Simulation summary

Calculations on AgTeO4 (space group C2/c) with r2SCAN yield a convex hull distance ΔE_hull of 84 meV atom⁻¹, an energy of cohesion of 3.39 eV per atom, a D_calc of 6.38 g/cc and a SOC-corrected formation energy of -0.629 eV per atom.

With r2SCAN+U, we obtain for CuMg6MnO8 (space group P4/mmm) a μ0M of 0.42 T and a spin polarization of the density of states at the Fermi level of -43 %.

Calculations on Lu2O11Ti4 (space group C2/c) with r2SCAN yield an electron effective mass along a direction 2° from [001] of 2.3 m0, an electron effective mass along b of 12 m0 and a me* (2° from a*) of 21 m0.

With r2SCAN+rVV10, we obtain for At2Ca2Se (space group R-3m) an effective mass of holes in the a–b plane of 0.69 m0 and a hole effective mass along the c axis of 1.9 m0.

Calculations on AsRuTe (space group P2_1/c) with r2SCAN yield an elastic stiffness C46 of -21.4 GPa.

Calculations on Rb2Pu2HfSe6 (space group C2/m) with r2SCAN+rVV10 yield an occupation n_4p per Se atom of 4.7 and a band center ε_4p − E_VBM of occupied Se states of -2.76 eV.

Calculations on Li3YI6 (space group C2) with r2SCAN+rVV10 yield a convex hull distance ΔE_hull of 2 meV atom⁻¹, an energy of cohesion of 3.26 eV per atom, a D_calc of 4.40 g/cc and a SOC-corrected formation energy of -1.449 eV per atom.

With r2SCAN, we obtain for In2P4SiSn (space group Fmm2) an ωp of 1.55 eV, a root-mean-square Fermi velocity of 6.03 ×10⁵ m/s, a ρλ of 128 ×10⁻¹⁶ Ω m², a lowest free-carrier plasma energy of 0.99 eV, a highest plasma frequency ωp in any direction of 2.16 eV and a figure of merit ρλ along the optimal transport axis of 71.6 ×10⁻¹⁶ Ω m².